ordered Mg$_{0.5}$Zn$_{0.5}$O (P3m1, #156), +1% biaxial strain in the (0001) plane; WC; calculated VBM–CBM gap 1.63 eV [experiment: Mg0.5Zn0.5O (alloy): band gap 4.5 eV (film, metastable solid solution)]
GeSi4C5 (P3m1); HSE06@PBE; calculated VBM–CBM gap 2.28 eV
IrLuKO$_{4}$ (I4mm, #107); PBEsol; calculated VBM–CBM gap 0.00 eV
TaAlCl$_{8}$ (P2, #3); HSE03; calculated VBM–CBM gap 3.62 eV